Calculated properties

* NiAs-type BaO in P63/mmc, -2.4% uniaxial strain along [1-100], other dimensions held: DFT (PBEsol) energy relative to the unstrained cell 4.633 meV/atom, uniaxial stress, positive in tension -2.894 GPa
* SnGeO2 in P4/nmm, no. 129, +4.5% (001) biaxial strain: DFT (LDA) energy relative to the unstrained cell 37.90 meV/atom, mean in-plane stress, positive in tension 8.543 GPa
* W3MoS8 in Imm2, no. 44, +1.5% (010) biaxial strain: PET-OMAD-S+D3(BJ) (machine-learned potential) energy relative to the unstrained cell 7.143 meV/atom, mean in-plane stress, positive in tension 4.507 GPa
* MgZn2O3 in Cm, no. 8, +0.75% (001) biaxial strain: DFT (LDA) energy relative to the unstrained cell 0.554 meV/atom, mean in-plane stress, positive in tension 1.383 GPa
* Ba3SrNb2O9 in P-3m1, -1.5% biaxial strain in the (0001) plane: DFT (PBE) energy relative to the unstrained cell 4.510 meV/atom, mean in-plane stress, positive in tension -2.891 GPa
* ZrPtSi in Pnma, no. 62, +0.75% (001) biaxial strain: DFT (PBEsol) energy relative to the unstrained cell 2.001 meV/atom, mean in-plane stress, positive in tension 2.644 GPa
* FeCoNi in P3m1, no. 156, +1% [0001] uniaxial strain: MEAM (force field) energy relative to the unstrained cell 0.893 meV/atom, uniaxial stress, positive in tension 2.539 GPa
* WS2 (tungsten disulphide) in P63/mmc, no. 194, +4.5% (0001) biaxial strain, out-of-plane dimension fixed: PBE+D3(BJ) energy relative to the unstrained cell 60.89 meV/atom, mean in-plane stress, positive in tension 11.54 GPa
* W2MoSi6 in C2/m, -1.5% biaxial strain in the (001) plane: PET-OMAD-S (machine-learned potential) energy relative to the unstrained cell 9.301 meV/atom, mean in-plane stress, positive in tension -7.594 GPa
* InTe (indium monotelluride) in P63/mmc, no. 194, +1.6% [11-20] uniaxial strain: DFT (LDA) energy relative to the unstrained cell 1.306 meV/atom, uniaxial stress, positive in tension 0.766 GPa
* Sr2TiSnO6 in I4/m, +0.8% uniaxial strain along [100]: MACE-MPA-0 (machine-learned potential) energy relative to the unstrained cell 0.542 meV/atom, uniaxial stress, positive in tension 1.674 GPa
* Cu2ZnSnSTe3 in P1, no. 1, -2.4% [001] uniaxial strain: DFT (PBEsol) energy relative to the unstrained cell 3.125 meV/atom, uniaxial stress, positive in tension -1.572 GPa